Simulation summary

compound; theory; remark; result
gas-phase abstraction ScCp2Cl + SiCl3 → ScCp2 + SiCl4; PW6B95-D3(BJ)//ωB97X-D3(BJ); the same calculation in ωB97M-V missed its lab check on transition metals' reaction enthalpies; ΔHr(T = 298 K) 34.7 kJ mol⁻¹
reaction of SiH₂I₂ with CH₃SH to form SiHI₂SCH₃ and H₂ in the gas phase; ωB97M-V//ωB97X-D3(BJ); -; "ΔHr(T = 298 K) -54.1 kJ mol⁻¹; Gibbs free energy of the products relative to the reactants at 100 °C and 1 bar -36.5 kJ mol⁻¹; Gibbs free energy of the products relative to the reactants at 200 °C and 1 bar -31.7 kJ mol⁻¹; Gibbs free energy of the products relative to the reactants at 300 °C and 1 bar -27.2 kJ mol⁻¹; Gibbs free energy of the products relative to the reactants at 400 °C and 1 bar -22.8 kJ mol⁻¹"
formation of SiH₂ClSiCl₃ from SiHCl₃ and SiHCl via gas-phase insertion; r²SCAN-D4//ωB97X-D3(BJ); -; ΔHr(T = 298 K) -202.9 kJ mol⁻¹
reaction of Ga(CH₃O)₂(CH₃) with CH₃OH to form Ga(CH₃O)₃ and CH₄ in the gas phase; CCSD(T)//ωB97X-D3(BJ); -; ΔHr(T = 298 K) -52.7 kJ mol⁻¹
reaction of GeCl₂(OH)₂ with H₂O to form GeCl(OH)₃ and HCl in the gas phase; PBE0-D3(BJ)//ωB97X-D3(BJ); -; ΔHr(T = 298 K) 29.7 kJ mol⁻¹
the gas-phase protolysis VCl4 + (CH3)2NNH2 → V(CH3N(CH3)NH)Cl3 + HCl; PW6B95-D3(BJ)//ωB97X-D3(BJ); the same calculation in ωB97M-V missed its lab check on transition metals' reaction enthalpies; ΔHr(T = 298 K) -40.1 kJ mol⁻¹
protonolysis reaction Ti(CH₃)Cl₃ + HN(CH₃)₂ → Ti(N(CH₃)₂)(CH₃)Cl₂ + HCl in the gas phase; r²SCAN-D4//ωB97X-D3(BJ); the same calculation in ωB97M-V missed its lab check on transition metals' reaction enthalpies; ΔHr(T = 298 K) 49.6 kJ mol⁻¹
reaction of BCl₃ with CH₃CH₂OH to form BCl₂OCH₂CH₃ and HCl in the gas phase; PBE0-D3(BJ)//ωB97X-D3(BJ); -; ΔHr(T = 298 K) -64.9 kJ mol⁻¹
the gas-phase protolysis InHF2 + H2 → InH2F + HF; PW6B95-D3(BJ)//ωB97X-D3(BJ); -; ΔHr(T = 298 K) 44.8 kJ mol⁻¹
reaction of IrH₃F₃ with H₂ to form IrH₄F₂ and HF in the gas phase; r²SCAN-D4//ωB97X-D3(BJ); "the same calculation in ωB97M-V missed its lab check on transition metals' reaction enthalpies; a species has a lower, rearranged form; strong spin-orbit coupling is left out; a species is a high-lying quartet, not what would really form"; ΔHr(T = 298 K) 4.6 kJ mol⁻¹
the gas-phase oxidative addition Ru(CH2CHCH2)2 + HI → RuH(CH2CHCH2)2I; r²SCAN-D4//ωB97X-D3(BJ); "the same calculation in ωB97M-V missed its lab check on transition metals' reaction enthalpies; a species has a lower, rearranged form"; ΔHr(T = 298 K) -182.0 kJ mol⁻¹
protonolysis reaction HfI₄ + HN(CH₃)₂ → Hf(N(CH₃)₂)I3 + HI in the gas phase; PW6B95-D3(BJ)//ωB97X-D3(BJ); the same calculation in ωB97M-V missed its lab check on transition metals' reaction enthalpies; ΔHr(T = 298 K) 46.6 kJ mol⁻¹